Relaxed structures from a DFT study of Zr on Si's site at the 90° Shockley partial in Si (Fd-3m)

They can include metastable forms and reference structures, such as a clean host or a free molecule. Learned potentials proposed many of the starting structures, and made any amorphous part.

The defect in the dipole's cell (Si575Zr, charge -2, net moment 0.9 μB), relaxed in r2SCAN:
576
Lattice="18.8433 -18.9121 -0.0004 21.0148 18.9121 -0.0003 0 0 15.3992" pbc="T T T"
Si 16.456 -12.988 0.048
Si 23.084 -12.992 0.044
Si 18.671 -12.202 0.04
Si 25.258 -12.159 0.036
Si 11.928 -9.845 0.035
Si 18.633 -9.842 -0.001
Si 14.164 -9.047 0.002
Si 9.706 -5.779 0.049
Si 30.724 5.801 0.048
Si 26.267 9.058 0.014
Si 21.793 9.853 0.002
Si 28.499 9.869 0.037
Si 15.164 12.168 0.028
Si 21.755 12.214 0.038
Si 17.337 13.001 0.036
Si 23.969 13.004 0.05
Si 21.007 -16.151 0.1
Si 16.556 -15.348 0.088
Si 7.478 -6.646 0.054
Si 9.698 -3.364 0.069
Si 31.813 -2.954 0.078
Si 5.066 -2.744 0.107
Si 35.36 2.76 0.099
Si 8.655 2.895 0.127
Si 30.735 3.382 0.069
Si 4.342 3.568 0.1
Si 32.951 6.67 0.053
Si 17.234 15.354 0.089
Si 23.869 15.364 0.089
Si 19.411 16.162 0.094
Si 37.939 -0.392 0.178
Si 2.477 0.403 0.186
Si 35.682 0.401 0.235
Si 4.735 -0.389 0.254
Si 31.505 -0.657 0.391
Si 9.1 0.616 0.526
Si 29.331 -0.692 1.242
Si 11.368 0.621 1.439
Si 15.757 -0.399 1.699
Si 26.363 -5.921 1.838
Si 26.413 -3.58 1.8
Si 13.149 -3.472 1.827
Si 19.878 -3.547 1.83
Si 28.634 -2.887 1.775
Si 15.445 -2.741 1.823
Si 22.112 -2.75 1.823
Si 22.423 -0.403 1.786
Si 18.012 0.392 1.761
Si 24.704 0.369 1.764
Si 18.306 2.739 1.821
Si 11.788 2.905 1.787
Si 20.54 3.55 1.838
Si 14.005 3.592 1.806
Si 14.063 5.932 1.842
Si 15.289 -9.838 1.931
Si 21.941 -9.846 1.918
Si 28.519 -9.799 1.862
Si 17.518 -9.057 1.918
Si 24.138 -9.038 1.906
Si 30.726 -6.779 1.851
Si 17.546 -6.695 1.877
Si 24.153 -6.694 1.866
Si 19.776 -5.906 1.868
Si 13.083 -5.85 1.882
Si 25.01 2.728 1.869
Si 27.32 3.492 1.892
Si 20.647 5.908 1.873
Si 27.364 5.876 1.915
Si 16.271 6.699 1.866
Si 22.878 6.703 1.886
Si 9.691 6.796 1.86
Si 16.286 9.044 1.903
Si 22.908 9.066 1.922
Si 11.902 9.814 1.86
Si 18.482 9.853 1.916
Si 25.136 9.857 1.936
Si 17.692 -16.142 2.022
Si 19.891 -15.35 2.017
Si 13.093 -13.011 1.983
Si 19.785 -12.995 1.971
Si 15.318 -12.208 1.967
Si 21.983 -12.2 1.963
Si 10.818 -9.012 1.961
Si 10.828 -6.611 1.962
Si 32.909 -5.983 1.961
Si 6.321 -5.877 1.984
Si 32.846 -3.652 2.036
Si 6.247 -3.506 2.019
Si 34.975 -2.756 2.023
Si 8.469 -2.642 2.029
Si 31.962 2.661 2.019
Si 5.442 2.769 2.035
Si 34.181 3.526 2.012
Si 7.573 3.659 2.039
Si 7.511 5.991 1.967
Si 29.619 6.647 1.967
Si 29.615 9.049 1.962
Si 18.439 12.208 1.956
Si 25.11 12.227 1.969
Si 20.637 13.005 1.968
Si 20.529 15.361 2.012
Si 22.727 16.155 2.022
Si 1.403 -0.398 2.104
Si 39.008 0.409 2.1
Si 34.615 -0.405 2.188
Si 5.806 0.422 2.202
Si 32.327 0.311 2.339
Si 8.088 -0.305 2.387
Zr 27.691 0.636 2.759
Si 12.389 -0.304 3.433
Si 14.681 0.401 3.6
Si 29.614 -3.733 3.729
Si 25.32 -2.867 3.732
Si 12.029 -2.644 3.745
Si 19.086 -0.404 3.69
Si 21.333 0.411 3.705
Si 15.015 2.745 3.722
Si 17.239 3.535 3.749
Si 10.784 3.754 3.737
Si 18.622 -9.854 3.85
Si 25.221 -9.825 3.837
Si 20.834 -9.069 3.839
Si 27.418 -9.05 3.789
Si 14.198 -6.657 3.812
Si 20.846 -6.719 3.8
Si 27.411 -6.73 3.771
Si 29.626 -6.04 3.763
Si 16.447 -5.898 3.799
Si 23.054 -5.936 3.791
Si 23.115 -3.6 3.757
Si 16.546 -3.539 3.755
Si 18.8 -2.752 3.754
Si 25.612 -0.576 3.758
Si 21.625 2.758 3.759
Si 23.882 3.553 3.774
Si 17.339 5.891 3.787
Si 23.985 5.915 3.807
Si 10.787 6.059 3.774
Si 13.007 6.739 3.772
Si 19.552 6.698 3.801
Si 26.231 6.693 3.834
Si 13.002 9.061 3.787
Si 19.579 9.057 3.837
Si 15.201 9.831 3.833
Si 16.55 -15.351 3.939
Si 16.45 -12.993 3.899
Si 23.083 -12.993 3.895
Si 18.664 -12.21 3.891
Si 25.257 -12.159 3.886
Si 11.944 -9.816 3.887
Si 14.176 -9.031 3.853
Si 7.48 -6.645 3.904
Si 9.708 -5.778 3.9
Si 9.7 -3.364 3.918
Si 31.727 -2.841 3.944
Si 28.534 2.811 3.913
Si 30.815 3.488 3.928
Si 30.764 5.869 3.907
Si 32.98 6.711 3.905
Si 26.264 9.071 3.856
Si 21.793 9.854 3.85
Si 28.5 9.87 3.887
Si 15.164 12.165 3.877
Si 21.755 12.214 3.887
Si 17.337 13.003 3.886
Si 23.97 13.005 3.899
Si 17.233 15.357 3.937
Si 23.87 15.364 3.939
Si 19.411 16.162 3.944
Si 21.008 -16.152 3.95
Si 5.067 -2.744 3.957
Si 37.936 -0.392 4.033
Si 2.477 0.403 4.036
Si 35.353 2.759 3.953
Si 8.655 2.896 3.977
Si 4.342 3.567 3.95
Si 4.735 -0.389 4.103
Si 35.678 0.402 4.092
Si 31.172 -0.558 4.274
Si 9.101 0.617 4.377
Si 28.78 -0.463 4.99
Si 11.369 0.621 5.29
Si 15.755 -0.4 5.549
Si 28.588 -2.782 5.569
Si 22.346 -0.39 5.65
Si 18.012 0.393 5.612
Si 24.577 0.405 5.603
Si 11.789 2.904 5.637
Si 28.519 -9.799 5.712
Si 30.725 -6.78 5.695
Si 17.544 -6.696 5.731
Si 24.147 -6.701 5.721
Si 19.772 -5.907 5.723
Si 26.356 -5.936 5.698
Si 13.083 -5.849 5.734
Si 26.413 -3.602 5.657
Si 13.149 -3.472 5.679
Si 19.871 -3.549 5.689
Si 15.444 -2.742 5.675
Si 22.098 -2.744 5.681
Si 18.305 2.739 5.671
Si 24.981 2.748 5.685
Si 14.006 3.59 5.656
Si 20.537 3.552 5.687
Si 27.261 3.567 5.736
Si 14.064 5.93 5.692
Si 20.646 5.909 5.722
Si 16.271 6.697 5.716
Si 22.876 6.706 5.736
Si 9.692 6.796 5.71
Si 11.902 9.814 5.708
Si 13.094 -13.005 5.836
Si 19.784 -12.996 5.822
Si 15.319 -12.206 5.821
Si 21.982 -12.202 5.814
Si 15.289 -9.836 5.784
Si 21.938 -9.849 5.77
Si 17.518 -9.057 5.771
Si 10.817 -9.009 5.814
Si 24.135 -9.043 5.759
Si 10.828 -6.61 5.815
Si 32.901 -5.964 5.793
Si 6.322 -5.877 5.834
Si 32.828 -3.626 5.848
Si 27.334 5.925 5.774
Si 7.512 5.991 5.817
Si 29.603 6.656 5.821
Si 16.286 9.042 5.752
Si 22.908 9.068 5.771
Si 29.614 9.053 5.818
Si 18.482 9.853 5.765
Si 25.136 9.859 5.786
Si 18.439 12.208 5.804
Si 25.111 12.228 5.818
Si 20.638 13.004 5.817
Si 17.692 -16.143 5.871
Si 19.89 -15.351 5.867
Si 6.249 -3.506 5.869
Si 34.966 -2.754 5.864
Si 8.47 -2.642 5.879
Si 39.01 0.409 5.95
Si 31.969 2.68 5.883
Si 5.443 2.769 5.885
Si 34.187 3.534 5.872
Si 7.574 3.66 5.89
Si 20.53 15.36 5.861
Si 22.728 16.154 5.872
Si 1.405 -0.398 5.955
Si 34.564 -0.411 6.014
Si 32.257 0.314 6.139
Si 5.807 0.422 6.05
Si 8.088 -0.305 6.237
Si 27.994 0.329 7.172
Si 12.389 -0.304 7.283
Si 29.604 -3.693 7.516
Si 25.716 -0.391 7.462
Si 14.683 0.402 7.453
Si 27.422 -9.052 7.642
Si 27.418 -6.733 7.621
Si 29.624 -6.011 7.591
Si 23.081 -5.888 7.639
Si 16.538 -3.544 7.609
Si 23.177 -3.533 7.603
Si 18.791 -2.753 7.611
Si 25.396 -2.739 7.565
Si 12.028 -2.644 7.597
Si 19.061 -0.403 7.558
Si 21.294 0.415 7.574
Si 15.016 2.744 7.574
Si 28.386 2.658 7.608
Si 21.618 2.76 7.612
Si 17.24 3.533 7.6
Si 23.877 3.555 7.614
Si 10.786 3.754 7.588
Si 17.341 5.889 7.636
Si 10.788 6.059 7.623
Si 13.008 6.739 7.621
Si 13.002 9.061 7.634
Si 23.085 -12.993 7.745
Si 18.67 -12.203 7.742
Si 25.258 -12.159 7.737
Si 11.927 -9.843 7.737
Si 18.631 -9.844 7.701
Si 25.223 -9.826 7.688
Si 20.845 -9.051 7.69
Si 14.163 -9.046 7.704
Si 14.191 -6.668 7.664
Si 20.868 -6.693 7.651
Si 16.439 -5.904 7.651
Si 23.981 5.918 7.659
Si 19.553 6.698 7.651
Si 26.22 6.719 7.693
Si 19.58 9.057 7.686
Si 26.256 9.088 7.718
Si 15.199 9.839 7.676
Si 21.794 9.853 7.7
Si 28.497 9.875 7.741
Si 15.159 12.176 7.713
Si 21.757 12.213 7.737
Si 17.335 13.004 7.732
Si 23.972 13.003 7.75
Si 21.009 -16.152 7.8
Si 16.555 -15.349 7.79
Si 16.455 -12.989 7.75
Si 7.479 -6.642 7.756
Si 9.707 -5.776 7.751
Si 9.7 -3.362 7.77
Si 31.747 -2.875 7.79
Si 5.069 -2.744 7.806
Si 35.358 2.76 7.803
Si 8.657 2.896 7.827
Si 30.717 3.391 7.765
Si 4.343 3.567 7.8
Si 30.718 5.807 7.753
Si 32.946 6.672 7.754
Si 17.229 15.357 7.779
Si 23.872 15.363 7.788
Si 19.408 16.162 7.79
Si 37.921 -0.394 7.87
Si 2.482 0.403 7.883
Si 35.653 0.398 7.916
Si 4.739 -0.389 7.953
Si 31.299 -0.592 8.163
Si 9.101 0.616 8.227
Si 29.026 -0.596 9.036
Si 11.37 0.621 9.14
Si 28.629 -2.879 9.448
Si 15.749 -0.401 9.409
Si 24.653 0.412 9.414
Si 30.722 -6.766 9.529
Si 26.359 -5.918 9.538
Si 26.416 -3.577 9.494
Si 13.146 -3.475 9.53
Si 19.884 -3.544 9.535
Si 15.441 -2.743 9.529
Si 22.114 -2.733 9.524
Si 22.399 -0.385 9.473
Si 18 0.393 9.477
Si 18.303 2.74 9.525
Si 24.978 2.754 9.534
Si 11.79 2.904 9.487
Si 27.271 3.497 9.542
Si 14.007 3.59 9.507
Si 20.535 3.553 9.541
Si 14.065 5.93 9.541
Si 15.288 -9.839 9.632
Si 21.942 -9.844 9.619
Si 28.521 -9.8 9.563
Si 17.518 -9.056 9.62
Si 24.139 -9.035 9.607
Si 17.548 -6.694 9.58
Si 24.154 -6.691 9.566
Si 32.908 -5.979 9.644
Si 13.08 -5.852 9.585
Si 19.777 -5.901 9.572
Si 20.645 5.911 9.576
Si 27.342 5.875 9.595
Si 16.273 6.697 9.563
Si 22.874 6.706 9.588
Si 9.693 6.795 9.561
Si 16.288 9.042 9.594
Si 22.906 9.068 9.624
Si 11.9 9.823 9.55
Si 18.484 9.851 9.614
Si 25.132 9.865 9.646
Si 18.441 12.206 9.65
Si 17.695 -16.142 9.72
Si 19.893 -15.349 9.717
Si 13.088 -13.013 9.682
Si 19.787 -12.993 9.672
Si 15.315 -12.208 9.669
Si 21.984 -12.198 9.663
Si 10.812 -9.017 9.663
Si 10.826 -6.615 9.664
Si 6.321 -5.876 9.686
Si 32.839 -3.646 9.7
Si 6.248 -3.505 9.72
Si 34.972 -2.758 9.713
Si 8.469 -2.642 9.73
Si 31.952 2.664 9.717
Si 5.443 2.769 9.735
Si 34.175 3.526 9.713
Si 7.574 3.66 9.739
Si 7.513 5.991 9.667
Si 29.596 6.641 9.666
Si 29.611 9.043 9.665
Si 25.108 12.232 9.675
Si 20.639 13.002 9.666
Si 20.531 15.359 9.706
Si 22.728 16.153 9.718
Si 1.404 -0.399 9.796
Si 39.01 0.409 9.784
Si 34.605 -0.41 9.875
Si 5.807 0.422 9.902
Si 32.319 0.32 10.027
Si 8.089 -0.305 10.088
Si 12.386 -0.304 11.137
Si 28.034 0.327 11.06
Si 25.746 -0.392 11.303
Si 14.677 0.402 11.308
Si 29.634 -3.735 11.403
Si 23.187 -3.527 11.448
Si 25.41 -2.735 11.416
Si 12.026 -2.644 11.447
Si 19.09 -0.405 11.401
Si 21.339 0.412 11.409
Si 15.017 2.745 11.426
Si 10.785 3.752 11.437
Si 18.633 -9.842 11.549
Si 25.223 -9.824 11.536
Si 20.847 -9.047 11.539
Si 27.42 -9.047 11.488
Si 14.191 -6.669 11.513
Si 20.873 -6.689 11.499
Si 27.416 -6.725 11.466
Si 29.634 -6.043 11.452
Si 16.442 -5.904 11.5
Si 23.087 -5.883 11.487
Si 16.544 -3.544 11.458
Si 18.799 -2.752 11.456
Si 28.4 2.659 11.453
Si 21.625 2.759 11.462
Si 17.241 3.536 11.454
Si 23.88 3.554 11.466
Si 17.339 5.893 11.489
Si 23.984 5.914 11.509
Si 10.788 6.058 11.473
Si 13.006 6.741 11.467
Si 19.554 6.698 11.505
Si 26.234 6.681 11.528
Si 13.001 9.064 11.478
Si 19.578 9.057 11.538
Si 15.204 9.824 11.522
Si 21.009 -16.151 11.649
Si 16.554 -15.347 11.637
Si 16.455 -12.987 11.598
Si 23.085 -12.992 11.594
Si 18.67 -12.201 11.59
Si 25.259 -12.158 11.586
Si 11.927 -9.845 11.585
Si 14.163 -9.047 11.553
Si 7.478 -6.648 11.605
Si 9.705 -5.78 11.6
Si 9.698 -3.365 11.62
Si 31.771 -2.896 11.646
Si 35.357 2.761 11.647
Si 30.727 3.387 11.611
Si 4.343 3.568 11.649
Si 30.719 5.803 11.599
Si 32.947 6.67 11.602
Si 26.263 9.062 11.562
Si 21.793 9.85 11.554
Si 28.497 9.867 11.589
Si 15.171 12.155 11.556
Si 21.755 12.212 11.589
Si 17.341 12.998 11.58
Si 23.968 13.006 11.604
Si 17.24 15.351 11.625
Si 23.868 15.364 11.641
Si 19.416 16.16 11.637
Si 5.066 -2.743 11.657
Si 37.951 -0.392 11.717
Si 2.474 0.402 11.731
Si 8.655 2.896 11.677
Si 4.733 -0.389 11.801
Si 35.7 0.405 11.764
Si 31.328 -0.614 12.016
Si 9.098 0.617 12.078
Si 29.055 -0.615 12.9
Si 11.365 0.621 12.991
Si 26.424 -3.579 13.347
Si 28.641 -2.89 13.314
Si 15.759 -0.401 13.253
Si 22.427 -0.386 13.323
Si 18.02 0.392 13.32
Si 24.689 0.409 13.271
Si 11.788 2.904 13.337
Si 28.52 -9.8 13.41
Si 30.732 -6.786 13.389
Si 17.55 -6.693 13.428
Si 24.156 -6.69 13.415
Si 13.08 -5.853 13.433
Si 19.78 -5.9 13.419
Si 26.363 -5.919 13.389
Si 13.148 -3.475 13.379
Si 19.889 -3.542 13.382
Si 15.442 -2.743 13.374
Si 22.122 -2.732 13.371
Si 18.312 2.739 13.377
Si 24.985 2.749 13.384
Si 20.548 3.548 13.396
Si 27.278 3.477 13.4
Si 14.004 3.593 13.355
Si 14.062 5.934 13.391
Si 20.651 5.906 13.427
Si 27.35 5.86 13.449
Si 16.27 6.701 13.417
Si 22.883 6.696 13.443
Si 9.692 6.795 13.409
Si 11.903 9.809 13.404
Si 13.092 -13.011 13.531
Si 19.786 -12.993 13.52
Si 15.318 -12.207 13.517
Si 21.984 -12.197 13.512
Si 15.29 -9.838 13.481
Si 21.943 -9.843 13.468
Si 17.52 -9.055 13.469
Si 10.813 -9.019 13.512
Si 24.139 -9.035 13.456
Si 10.826 -6.617 13.513
Si 32.923 -6.01 13.487
Si 6.32 -5.878 13.534
Si 32.873 -3.687 13.538
Si 7.512 5.99 13.516
Si 29.6 6.636 13.515
Si 16.284 9.046 13.451
Si 29.612 9.039 13.513
Si 22.91 9.061 13.476
Si 18.481 9.853 13.466
Si 25.138 9.85 13.491
Si 18.438 12.208 13.504
Si 25.11 12.223 13.522
Si 20.636 13.004 13.517
Si 17.694 -16.141 13.569
Si 19.892 -15.349 13.565
Si 6.246 -3.506 13.569
Si 34.991 -2.768 13.56
Si 8.467 -2.642 13.579
Si 39.011 0.41 13.645
Si 31.962 2.668 13.566
Si 5.442 2.769 13.585
Si 34.182 3.53 13.563
Si 7.573 3.659 13.589
Si 20.528 15.36 13.56
Si 22.726 16.156 13.571
Si 1.405 -0.397 13.652
Si 34.653 -0.414 13.707
Si 32.394 0.33 13.829
Si 5.802 0.421 13.75
Si 8.084 -0.306 13.936
Si 28.083 0.281 14.935
Si 12.388 -0.305 14.981
Si 25.777 -0.404 15.174
Si 14.681 0.404 15.151
Si 27.421 -9.05 15.338
Si 20.873 -6.691 15.348
Si 27.42 -6.73 15.316
Si 29.639 -6.048 15.305
Si 16.441 -5.904 15.347
Si 23.087 -5.887 15.336
Si 29.648 -3.739 15.267
Si 16.543 -3.544 15.303
Si 23.185 -3.531 15.298
Si 18.798 -2.752 15.301
Si 25.409 -2.743 15.268
Si 12.027 -2.645 15.295
Si 19.099 -0.407 15.251
Si 21.355 0.402 15.259
Si 28.416 2.638 15.322
Si 15.015 2.747 15.272
Si 21.641 2.751 15.32
Si 17.239 3.536 15.299
Si 23.907 3.534 15.33
Si 10.784 3.754 15.287
Si 17.339 5.893 15.337
Si 10.787 6.06 15.323
Si 13.006 6.74 15.321
Si 13.001 9.062 15.336
Si 25.223 -9.825 15.385
Si 20.847 -9.049 15.388
Si 14.192 -6.668 15.361
Si 23.995 5.901 15.367
Si 19.553 6.699 15.352
Si 26.243 6.673 15.382
Si 19.578 9.058 15.387
Si 15.201 9.833 15.382
